Simulation summary

formula & case & method & E$_{strained}$ − E$_{unstrained}$ [meV/atom] & uniaxial stress (+ tensile, − compressive) [GPa] \\
\hline
MoSi2-type Cr$_{2}$Al & -1% uniaxial deformation along [110] & CHGNet 0.3.0 (machine-learned potential) & 0.467 & -1.137 \\